Calculated properties

ScCo3Zn9 in C2/m by r2SCAN (remark: metallic, and in good metals electrons carry most of the heat) -> bulk over shear modulus 2.31, longitudinal sound speed 4.86 km/s, transverse sound speed 2.55 km/s, mean sound speed 2.85 km/s, Debye temperature 353 K, minimum lattice thermal conductivity 0.96 W/(m K)
YScAu in Pnma by r2SCAN (remark: metallic, and in good metals electrons carry most of the heat) -> bulk over shear modulus 2.73, longitudinal sound speed 3.97 km/s, transverse sound speed 1.97 km/s, mean sound speed 2.21 km/s, Debye temperature 228 K, minimum lattice thermal conductivity 0.53 W/(m K)
Cs2AsOF5 in I4mm by r2SCAN -> bulk over shear modulus 2.83, longitudinal sound speed 2.56 km/s, transverse sound speed 1.26 km/s, mean sound speed 1.41 km/s, Debye temperature 154 K, minimum lattice thermal conductivity 0.38 W/(m K)
MoIn4 in Im-3m by r2SCAN (remark: metallic, and in good metals electrons carry most of the heat) -> bulk over shear modulus 1.48, longitudinal sound speed 4.54 km/s, transverse sound speed 2.71 km/s, mean sound speed 3.00 km/s, Debye temperature 302 K, minimum lattice thermal conductivity 0.64 W/(m K)
La2Pd3Zn4Sn in P-4m2 by r2SCAN (remark: metallic, and in good metals electrons carry most of the heat) -> bulk over shear modulus 4.89, longitudinal sound speed 3.83 km/s, transverse sound speed 1.53 km/s, mean sound speed 1.74 km/s, Debye temperature 190 K, minimum lattice thermal conductivity 0.52 W/(m K)
CoRh2Ir in I4/mmm by r2SCAN (remark: metallic, and in good metals electrons carry most of the heat) -> bulk over shear modulus 1.78, longitudinal sound speed 5.76 km/s, transverse sound speed 3.27 km/s, mean sound speed 3.63 km/s, Debye temperature 457 K, minimum lattice thermal conductivity 1.2 W/(m K)
Sr11Cd6Sb12 in C2/m by r²SCAN+rVV10 -> bulk over shear modulus 1.46, longitudinal sound speed 3.68 km/s, transverse sound speed 2.20 km/s, mean sound speed 2.44 km/s, Debye temperature 228 K, minimum lattice thermal conductivity 0.44 W/(m K)
CuGe3P4 in Pmn21 by r2SCAN (remark: metallic, and in good metals electrons carry most of the heat) -> bulk over shear modulus 1.73, longitudinal sound speed 5.84 km/s, transverse sound speed 3.34 km/s, mean sound speed 3.71 km/s, Debye temperature 410 K, minimum lattice thermal conductivity 0.96 W/(m K)
Ni5RhSe8 in F-43m by r2SCAN (remark: metallic, and in good metals electrons carry most of the heat) -> bulk over shear modulus 2.77, longitudinal sound speed 4.59 km/s, transverse sound speed 2.27 km/s, mean sound speed 2.54 km/s, Debye temperature 290 K, minimum lattice thermal conductivity 0.74 W/(m K)
Ag2Hf3OF12 in R-3m by r2SCAN -> bulk over shear modulus 2.16, longitudinal sound speed 4.32 km/s, transverse sound speed 2.31 km/s, mean sound speed 2.58 km/s, Debye temperature 331 K, minimum lattice thermal conductivity 0.92 W/(m K)
Mg8Au2In3 in Cmmm by r2SCAN (remark: metallic, and in good metals electrons carry most of the heat) -> bulk over shear modulus 2.25, longitudinal sound speed 3.88 km/s, transverse sound speed 2.05 km/s, mean sound speed 2.29 km/s, Debye temperature 240 K, minimum lattice thermal conductivity 0.55 W/(m K)
La2Cu2AsO2Te in P4mm by r2SCAN (remark: metallic, and in good metals electrons carry most of the heat) -> bulk over shear modulus 1.95, longitudinal sound speed 4.31 km/s, transverse sound speed 2.38 km/s, mean sound speed 2.65 km/s, Debye temperature 293 K, minimum lattice thermal conductivity 0.70 W/(m K)
AgCuGe2Te4 in Fmm2 by r²SCAN+rVV10 (remark: metallic, and in good metals electrons carry most of the heat) -> bulk over shear modulus 2.49, longitudinal sound speed 3.16 km/s, transverse sound speed 1.62 km/s, mean sound speed 1.81 km/s, Debye temperature 177 K, minimum lattice thermal conductivity 0.38 W/(m K)
Sc3TlC in Pm-3m by r2SCAN (remark: metallic, and in good metals electrons carry most of the heat) -> bulk over shear modulus 1.17, longitudinal sound speed 6.00 km/s, transverse sound speed 3.80 km/s, mean sound speed 4.18 km/s, Debye temperature 469 K, minimum lattice thermal conductivity 1.1 W/(m K)
Ru-1212 (Ru-1212) in P4/mmm by r2SCAN -> bulk over shear modulus 2.02, longitudinal sound speed 6.09 km/s, transverse sound speed 3.32 km/s, mean sound speed 3.71 km/s, Debye temperature 480 K, minimum lattice thermal conductivity 1.3 W/(m K)
Ag2AlF5 in Immm by r2SCAN -> bulk over shear modulus 3.25, longitudinal sound speed 4.42 km/s, transverse sound speed 2.06 km/s, mean sound speed 2.32 km/s, Debye temperature 295 K, minimum lattice thermal conductivity 0.86 W/(m K)
CaNi3P2 in C2/m by r2SCAN (remark: metallic, and in good metals electrons carry most of the heat) -> bulk over shear modulus 1.82, longitudinal sound speed 6.37 km/s, transverse sound speed 3.59 km/s, mean sound speed 3.99 km/s, Debye temperature 497 K, minimum lattice thermal conductivity 1.3 W/(m K)
BaCa2S3 in P-3m1 by r²SCAN+rVV10 -> bulk over shear modulus 1.58, longitudinal sound speed 5.55 km/s, transverse sound speed 3.25 km/s, mean sound speed 3.60 km/s, Debye temperature 363 K, minimum lattice thermal conductivity 0.77 W/(m K)
ScPd4Au4 in I4/mmm by r2SCAN (remark: metallic, and in good metals electrons carry most of the heat) -> bulk over shear modulus 3.14, longitudinal sound speed 4.02 km/s, transverse sound speed 1.90 km/s, mean sound speed 2.14 km/s, Debye temperature 251 K, minimum lattice thermal conductivity 0.68 W/(m K)
Sr2AgF6 in Cmce by r2SCAN -> bulk over shear modulus 2.27, longitudinal sound speed 4.81 km/s, transverse sound speed 2.53 km/s, mean sound speed 2.83 km/s, Debye temperature 337 K, minimum lattice thermal conductivity 0.88 W/(m K)
BaNi2Ga3 in Cmcm by r2SCAN (remark: metallic, and in good metals electrons carry most of the heat) -> bulk over shear modulus 1.81, longitudinal sound speed 4.67 km/s, transverse sound speed 2.64 km/s, mean sound speed 2.93 km/s, Debye temperature 335 K, minimum lattice thermal conductivity 0.82 W/(m K)
Sr3MoN4 in Pbca by r2SCAN -> bulk over shear modulus 2.11, longitudinal sound speed 4.87 km/s, transverse sound speed 2.63 km/s, mean sound speed 2.93 km/s, Debye temperature 330 K, minimum lattice thermal conductivity 0.81 W/(m K)
LaMgZnGe2 in I-4m2 by r2SCAN (remark: metallic, and in good metals electrons carry most of the heat) -> bulk over shear modulus 1.95, longitudinal sound speed 4.50 km/s, transverse sound speed 2.48 km/s, mean sound speed 2.77 km/s, Debye temperature 298 K, minimum lattice thermal conductivity 0.69 W/(m K)
Ti2SbS6 in C2/m by r²SCAN+rVV10 (remark: metallic, and in good metals electrons carry most of the heat) -> bulk over shear modulus 1.79, longitudinal sound speed 4.30 km/s, transverse sound speed 2.43 km/s, mean sound speed 2.70 km/s, Debye temperature 291 K, minimum lattice thermal conductivity 0.67 W/(m K)